First-principles data

Task: estimate the r2SCAN result for BaLaCuO3 (space group Cmcm) (remark: elastically unstable).
Answer: elastic stiffness C11 110 GPa, elastic stiffness C12 23.5 GPa, elastic stiffness C13 40.8 GPa, elastic stiffness C22 56.0 GPa, elastic stiffness C23 36.1 GPa and elastic stiffness C33 169 GPa

Q: What does r2SCAN give for MgRuBi (space group I4/mmm)?
A: The elastic stiffness C11 is 164 GPa, the elastic stiffness C12 is 33.7 GPa, the elastic stiffness C13 is 44.4 GPa, the elastic stiffness C33 is 125 GPa, the elastic stiffness C44 is 26.0 GPa and the elastic stiffness C66 is 63.4 GPa.

Q: What does r²SCAN+rVV10 give for MgGaAlTeSe3 (space group P1)?
A: The elastic stiffness C24 is -4.8 GPa, the elastic stiffness C25 is -1.5 GPa, the elastic stiffness C26 is 0.8 GPa, the elastic stiffness C34 is -3.0 GPa, the elastic stiffness C35 is -3.7 GPa and the elastic stiffness C36 is 0.3 GPa.

Task: estimate the r2SCAN result for ScPd2Cu (space group P4/mmm).
Answer: elastic stiffness C11 211 GPa, elastic stiffness C12 122 GPa, elastic stiffness C13 120 GPa, elastic stiffness C33 213 GPa, elastic stiffness C44 55.5 GPa and elastic stiffness C66 91.4 GPa

Q: What does r²SCAN+rVV10 give for C14H10N4 (space group P-1)?
A: The elastic stiffness C11 is 35.0 GPa, the elastic stiffness C12 is 8.3 GPa, the elastic stiffness C13 is 21.9 GPa, the elastic stiffness C22 is 19.4 GPa, the elastic stiffness C23 is 4.8 GPa and the elastic stiffness C33 is 73.6 GPa.

Task: estimate the r2SCAN result for RuSbTe (space group Pmn21).
Answer: elastic stiffness C11 152 GPa, elastic stiffness C12 95.5 GPa, elastic stiffness C13 53.8 GPa, elastic stiffness C22 198 GPa, elastic stiffness C23 69.1 GPa and elastic stiffness C33 268 GPa

Q: What does r2SCAN give for Y4Ge3 (space group I-43d)?
A: The elastic stiffness C11 is 153 GPa, the elastic stiffness C12 is 30.6 GPa and the elastic stiffness C44 is 38.2 GPa.

Q: What does r2SCAN give for SrMgAuGe2 (space group I-4m2)?
A: The elastic stiffness C11 is 121 GPa, the elastic stiffness C12 is 31.4 GPa, the elastic stiffness C13 is 42.1 GPa, the elastic stiffness C33 is 123 GPa, the elastic stiffness C44 is 45.3 GPa and the elastic stiffness C66 is 30.0 GPa.